First-principles data

[rev-vdW-DF2] clean Ir(111), ordered monolayer of the sulfonic acid C8H18O3S (R-SO3H → RSO3* + ½ H2, R = octyl), packing density 4.49 molecules/nm², 2 per supercell (remark: not checked against measurements; a thicker slab probably binds a little more strongly): reaction energy per molecule (from the uncoated surface and the gas, negative if favourable) = -1.52 eV, reaction energy per area (from the uncoated surface and the gas, negative if favourable) = -6.8 eV/nm²
[optB88-vdW on rev-vdW-DF2 geometries] bare GaN(10-10), ordered monolayer of the thiol C6H5F9S (R-SH → RS* + H*, R = 1H,1H,2H,2H-perfluorohexyl, H* on a surface anion), 2.43 molecules per nm², 2 per cell (remark: not checked against measurements): reaction energy per molecule (from the uncoated surface and the gas, negative if favourable) = -3.42 eV
[r2SCAN+rVV10 on rev-vdW-DF2 geometries] hydroxylated wurtzite ZnO(0001), with 5.6 bridging OH per nm², ordered monolayer of the aminosilane C12H29NSi (O-H* + R-SiMe2(NMe2) → O-SiMe2R* + HNMe2, R = octyl), packing density 2.22 molecules/nm², 2 per supercell (remark: not checked against measurements; the polar slab has an unscreened field): reaction energy per molecule (from the uncoated surface and the gas, negative if favourable) = -1.43 eV